First-principles data

Compound	Symmetry	Case	Method	Remark	Result
monoclinic ZnSn4MgO6	Cm, #8	-	HSE06+D3	-	calculated smallest direct gap 1.683 eV; hole mass (harmonic mean over directions) 0.565 m_e
rhombohedral Al3GaIn4Sb8	R3m, #160	-	HSE06 hybrid DFT	-	calculated widest gap near the Fermi level 0.665 eV; calculated gap between filled and empty levels 0.665 eV
orthorhombic RhAg2Ir4	Cmcm, #63	-	PET-OMat-S (machine-learned potential)	-	transverse speed of sound in a polycrystal 2.289 km/s; elastic Debye temperature 306.8 K
rhombohedral HfBaAs2	R-3m, #166	neutral As vacancy (V(As)), relative to the pure elements, supercell of 28 atoms	DFT (PBEsol)	-	formation energy 2.67 eV
tetragonal FeNi3	P4/mmm, #123	Li replacing Ni (Li(Ni)) (next to 12 Ni), 1 of 24 replaced	r2SCAN+rVV10	doubtful: it includes the strain energy of another functional's geometry	substitution energy 0.19 eV
Cs2CuAuCl2Br4	I4/mmm	neutral Cs vacancy, 30-atom cell	r2SCAN meta-GGA	-	mean outward shift of the defect site's first shell of neighbours 0.008 Å; largest shift of a host atom 0.068 Å
trigonal Al2Ga6N7P	P3m1, #156	neutral Ga vacancy (V(Ga)) (site 4 of 6), relative to the pure elements, supercell of 48 atoms	r2SCAN-L	doubtful: it includes the strain energy of another functional's geometry	formation energy 4.62 eV
tetragonal Zn2Ag2La	I4/mmm, #139	-	r2SCAN meta-GGA	-	formation energy -0.26 eV per atom
tetragonal UPAs	P4/nmm, #129	(100) face, slab thickness = 3.8 Å	HSE06 hybrid DFT	doubtful: a missing or small moment may come from starting with too little spin, or none	magnetic moment 0.00 μB per atom
tetragonal NbCs2ClI5	I4mm, #107	Te replacing Cl (Te(Cl)), 1 of 4 replaced	WC	-	density of states within about 0.4 eV of the Fermi level 0.687 states/eV per atom
tetragonal ScBa2N4	I4/mmm, #139	-	HSE06 hybrid DFT	-	calculated band gap 0.00 eV
rhombohedral Sn4NiPd2	R-3m, #166	-	DFT (PBEsol)	-	volume 19.9 Å³ per atom
tetragonal V5Se4	I4/m, #87	Zr replacing vanadium (Zr(V)) (12-fold site), 1 of 15 replaced	HSE06 hybrid DFT	-	density of states within about 0.4 eV of the Fermi level 0.417 states/eV per atom
monoclinic Ag2Cr2SbS6	C2/m, #12	-	SevenNet-l3i5 (machine-learned potential)	-	shear modulus (Hill average) 11.66 GPa; Young's modulus (Hill average) 32.24 GPa; Poisson's ratio (Hill average) 0.382; longitudinal speed of sound in a polycrystal 3.829 km/s; transverse speed of sound in a polycrystal 1.673 km/s; elastic Debye temperature 197.9 K
trigonal Mo2S3Te	P-3m1, #164	-	r2SCAN+D3(BJ)	-	lattice constant a 3.254 Å; lattice constant c 25.62 Å
LuScV2O8	I-4	-	LAK	doubtful: it includes the strain energy of another functional's geometry	formation energy -3.25 eV per atom
tetragonal Co3MoTi4	P4/mmm, #123	(110) face, slab thickness = 4.3 Å	HSE12	-	work function 4.30 eV
orthorhombic Pd3HfSc2Ge3	Amm2, #38	-	DFT (PBEsol)	-	density of states within about 0.2 eV of the Fermi level 0.630 states/eV per atom; shear modulus (Hill average) 56.36 GPa; Young's modulus (Hill average) 149.8 GPa; Poisson's ratio (Hill average) 0.329; longitudinal speed of sound in a polycrystal 4.979 km/s; transverse speed of sound in a polycrystal 2.512 km/s
Y4ZnSe3	I4/mmm	-	SCAN+rVV10	-	density of states within about 0.4 eV of the Fermi level 0.450 states/eV per atom
tetragonal SnGe4S3Te2	I4mm, #107	-	r2SCAN meta-GGA	-	volume 24.5 Å³ per atom
cubic perovskite FeSrO3	Pm-3m, #221	neutral Sr vacancy (V(Sr)), relative to the pure elements, supercell of 35 atoms	HSE06 hybrid DFT	doubtful: it includes the strain energy of another functional's geometry	formation energy 9.63 eV
hexagonal SnAs	P63/mmc, #194	-	r2SCAN meta-GGA	-	density of states within about 0.2 eV of the Fermi level 0.233 states/eV per atom; mean Fermi velocity 10.90 10⁵ m/s
tetragonal CuCo2Zr2	P4/mbm, #127	-	PET-OMat-S (machine-learned potential)	-	volume 15.5 Å³ per atom
Zr2PtS6	P-3m1	Bi substituting for Pt, 1 in 4	rVV10	-	substitution energy 1.15 eV